Computed values

Crystal; Space group; Case; Method; Remark; Result
Ta2Ru3Al; Cmmm, no. 65; -; GGA-PBEsol; -; "wavenumber of the lowest-lying optical phonon at the Brillouin zone centre (negative if imaginary) 89.72 cm^-1; electron-phonon coupling parameter 0.883; mean free path of electrons at room temperature 2.747 nm"
Ta3As; Pm-3n, no. 223; fixed V3As cell; HSEsol; -; wavenumber of the lowest-lying optical phonon at the Brillouin zone centre (negative if imaginary) 167.2 cm^-1
In2SnBi2; C2/m, no. 12; -; GGA-PBEsol; -; wavenumber of the lowest-lying optical phonon at the Brillouin zone centre (negative if imaginary) 21.32 cm^-1
Ti3Al5; Fmm2, no. 42; -; EAM (force field); doubtful: it relaxed to a cell whose proportions differ from the given one's by over 8%; wavenumber of the lowest-lying optical phonon at the Brillouin zone centre (negative if imaginary) 89.43 cm^-1